DFT results

Task: estimate the r²SCAN+rVV10 result for Co2InAg3Cu4 [Amm2].
Answer: average DOS within approximately ±0.2 eV of the Fermi level 0.430 states/eV per atom, spin polarization near the Fermi level -26.02 % and maximum local spin moment 1.873 μ_B